[r2SCAN] (101) Sr4Mg5La surface [P4/mmm], 12.0 Å thick film: mean density of states in a window of roughly ±0.2 eV centred on E_F = 1.022 states/eV per atom
[HSE06] RhPt2Ni2Al5, (110)-oriented film, about 8 Å thick, orientation given in the ordered crystal's axes, with iridium in place of the outermost platinum: mean density of states in a window of roughly ±0.2 eV centred on E_F = 0.310 states/eV per atom
[r2SCAN] Ba2CaRuO6 [Fm-3m], (110) surface, 11.7 Å film (remark: not the ground state): mean density of states in a window of roughly ±0.2 eV centred on E_F = 0.302 states/eV per atom, electron spin polarization in an energy window around E_F = 100 %, maximum spin magnetic moment on a single atom = 1.533 μ_B
[GAM] (110) TiNi3Zn2 surface [P4/mmm], 5.8 Å thick film: mean density of states in a window of roughly ±0.2 eV centred on E_F = 0.610 states/eV per atom
[r2SCAN+rVV10] (101) Ti3FeIr2 surface [P4/mmm], 5.6 Å thick film (remark: doubtful): mean density of states in a window of roughly ±0.2 eV centred on E_F = 0.562 states/eV per atom
[PBEsol] HfAgGe2 [P4/nmm], (101) surface, 7.1 Å film: mean density of states in a window of roughly ±0.2 eV centred on E_F = 0.548 states/eV per atom
[TM] Zr3C2N, (10-10)-oriented film, ≈8-Å-thick layer, film plane {211} in the underlying cubic frame, outermost C exchanged for B: mean density of states in a window of roughly ±0.2 eV centred on E_F = 0.542 states/eV per atom
[vdW-DF-cx] ScZrZn3, (010)-oriented film, thickness ≈ 13 Å, indices referred to the ordered cell: mean density of states in a window of roughly ±0.2 eV centred on E_F = 0.882 states/eV per atom
[PBEsol] (100) BaCu2Si surface [Pmmn], 4.2 Å thick film: mean density of states in a window of roughly ±0.2 eV centred on E_F = 0.696 states/eV per atom
[HSE06] (001) ScCu2Si surface [Cmcm], 12.6 Å thick film: mean density of states in a window of roughly ±0.2 eV centred on E_F = 0.199 states/eV per atom
[HSE06] (110) Sc5RhAu4 surface [P4/mmm], 9.4 Å thick film (remark: doubtful): mean density of states in a window of roughly ±0.2 eV centred on E_F = 0.534 states/eV per atom
[PBEsol] BaAgSn [P4/nmm], (100) surface, 12.2 Å film (remark: doubtful): mean density of states in a window of roughly ±0.2 eV centred on E_F = 0.553 states/eV per atom
[r2SCAN] (100) In5Sn6 surface [C2/m], 9.1 Å thick film (remark: doubtful): mean density of states in a window of roughly ±0.2 eV centred on E_F = 0.403 states/eV per atom
[HSE06] NbNiAs [Pnma], (001) surface, 3.6 Å film: mean density of states in a window of roughly ±0.2 eV centred on E_F = 0.781 states/eV per atom
[r2SCAN] Zr4PtCu, (100)-oriented film, thickness ≈ 10 Å, Nb substituted for the outermost Zr: mean density of states in a window of roughly ±0.2 eV centred on E_F = 0.962 states/eV per atom
[r2SCAN] (010) PtPdSi2 surface [P2_1/m], 3.6 Å thick film: mean density of states in a window of roughly ±0.2 eV centred on E_F = 0.611 states/eV per atom
[N12] BaGa3Al [I4mm], (100) surface, 11.4 Å film (remark: doubtful): mean density of states in a window of roughly ±0.2 eV centred on E_F = 0.474 states/eV per atom
[HSE06] (010) ZrPdIn2 surface [Cmcm], 10.4 Å thick film: mean density of states in a window of roughly ±0.2 eV centred on E_F = 0.457 states/eV per atom
[rev-vdW-DF2] Ba2N2At [C2/c]: mean density of states in a window of roughly ±0.2 eV centred on E_F = 0.446 states/eV per atom
[HSE06] (10-10) MnNi5 surface [P-62m], 3.7 Å thick film: mean density of states in a window of roughly ±0.2 eV centred on E_F = 0.234 states/eV per atom, electron spin polarization in an energy window around E_F = 8.38 %, maximum spin magnetic moment on a single atom = 3.995 μ_B
[r2SCAN] (001) In3Te surface [Pnma], 9.7 Å thick film (remark: doubtful): mean density of states in a window of roughly ±0.2 eV centred on E_F = 0.391 states/eV per atom
[PBEsol] (110) TiTaNbRu3 surface [P4mm], 4.3 Å thick film: mean density of states in a window of roughly ±0.2 eV centred on E_F = 0.809 states/eV per atom
[r2SCAN] CaAg2In, (10-10)-oriented film, about 8 Å thick, orientation given in the ordered crystal's axes, with cadmium in place of the outermost silver: mean density of states in a window of roughly ±0.2 eV centred on E_F = 0.464 states/eV per atom
[PBEsol] (100) PtNi2Cu5 surface [I4/mmm], 7.2 Å thick film: mean density of states in a window of roughly ±0.2 eV centred on E_F = 1.001 states/eV per atom
[optB88-vdW] Sc2NiAl4Si2, (001) film, about 9 Å thick (on the ordered crystal's own axes): mean density of states in a window of roughly ±0.2 eV centred on E_F = 0.632 states/eV per atom
[r2SCAN+SOC] (100) BaCuSi surface [P4/nmm], 8.3 Å thick film (remark: doubtful): mean density of states in a window of roughly ±0.2 eV centred on E_F = 0.374 states/eV per atom
[PBEsol] NbAu2 [Cmcm], (001) surface, 7.2 Å film: mean density of states in a window of roughly ±0.2 eV centred on E_F = 0.679 states/eV per atom
[optPBE-vdW] Ti2Ru3Ni2Al3 [P4mm]: mean density of states in a window of roughly ±0.2 eV centred on E_F = 0.381 states/eV per atom
[HSE06] (100) TiAg4 surface [I4/m], 12.8 Å thick film (remark: doubtful: the average over energy may be far from the value at the Fermi level itself, and can even change the other way): mean density of states in a window of roughly ±0.2 eV centred on E_F = 0.455 states/eV per atom
[PBEsol] (100) Hf2CrSi2 surface [P4/mbm], 6.4 Å thick film: mean density of states in a window of roughly ±0.2 eV centred on E_F = 0.801 states/eV per atom, electron spin polarization in an energy window around E_F = -39.88 %, maximum spin magnetic moment on a single atom = 2.163 μ_B
[r2SCAN] (100) SrMg2PtGa surface [I4mm], 8.7 Å thick film: mean density of states in a window of roughly ±0.2 eV centred on E_F = 0.523 states/eV per atom
[PBEsol] L12 AuCu3 [Pm-3m], (311) surface, 4.5 Å film: mean density of states in a window of roughly ±0.2 eV centred on E_F = 0.335 states/eV per atom